First-principles data

RPBE-D3//r2SCAN+rVV10 run on SF6 on the hydroxylated (001) facet of anatase-phase TiO2 carrying 4.7 terminal OH groups per nm², coverage 0.78 per nm², intact (remark: not checked against measurements; the real surface's reconstruction is left out) finished: E_slab+ads − E_slab − E_ads,free = -0.25 eV
scalar-relativistic MP2 run on isolated neutral Li–N atom pair, lowest electronic state found, classical scattering by the repulsive part of the potential, by centre-of-mass energy (remark: not checked against measurements) finished: elastic momentum-transfer cross section Qm at 100 eV = 0.744 Å², elastic momentum-transfer cross section Qm at 300 eV = 0.332 Å², elastic momentum-transfer cross section Qm at 1000 eV = 0.112 Å², elastic momentum-transfer cross section Qm at 3000 eV = 0.0307 Å²
rev-vdW-DF2 run on tmm adsorbed on Ru(0001) precovered with 9.8 O per nm², 1.02 nm² cell, tmm: trimethylenemethane finished: sum of net atomic Bader charges over the adsorbate = -0.16 e, adsorption-induced work function change = -0.68 eV, highest harmonic wavenumber of the adsorbate = 3080 1/cm
LAK ΔSCF on r2SCAN geometries run on amorphous In-Ga-Zn oxide (In:Ga:Zn = 5:1:3), In atom (with a share of the trapped electrons; neighbours O at 2.15, 2.18, 2.18 and 2.23 Å; nearest metal Ga at 2.99 Å; 2.12 Å from the defect) at an O vacancy (charge 0; the missing O was bonded to 2 In, 1 Ga and 1 Zn; nearest metals Ga at 1.8 Å, In at 2.1 Å, In at 2.1 Å, Zn at 2.5 Å and Ga at 3.5 Å) (remark: not checked against measurements; a learned potential made the glass) finished: indium 3d core-level binding energy minus its mean value in the film without defects = -0.24 eV
rev-vdW-DF2//r2SCAN+rVV10 run on silicon (100) surface, 2×1 dimer reconstruction, with one chlorine atom on each dimer atom, reaction Cl* + aniline → NHPh* + HCl, 1.18 nm² cell (remark: r2SCAN+rVV10 missed its lab check on barriers; the saddle may be that of another motion) finished: surface reaction barrier starting from the adsorbed state = 0.84 eV, transition-state energy relative to the separated reactants = 0.49 eV
rev-vdW-DF2 run on the reaction CH2CH* → C2H2* + H* on N/Ti-terminated TiN(100) (remark: not checked against measurements) finished: ΔE_rxn (species adsorbed separately) = 1.36 eV
RPBE on r2SCAN+rVV10 geometries run on polar Pca2_1 Hf0.5Zr0.5O2(111) slab between the (0001) faces of two ruthenium electrodes shorted together, 6 cation planes thick, ordered alloy, hcp Ru strained to fit the film, abrupt single-domain model, polarization counted from cubic fluorite, with W in place of all the outermost cations and 1 O added for each outermost cation at its top interface (remark: not checked against measurements; such voltages were far off in lab checks, mostly with the wrong sign) finished: built-in voltage (ΦBn,top − ΦBn,bottom)/q at D = 0 = -0.29 V
harmonic transition-state theory on rev-vdW-DF2 run on breakdown of CCHCHCCO already adsorbed on rhodium (211) into CCHCHC* and CO* (remark: this method missed its lab check on barriers) finished: log10 k_fwd (s⁻¹) at 200 °C = 8.2, log10 k_fwd (s⁻¹) at 300 °C = 9.1, log10 k_fwd (s⁻¹) at 400 °C = 9.7, log₁₀(k_−1/s⁻¹), reverse step, per site with θ = 1 for each reacting adsorbate, T = 300 °C = -0.3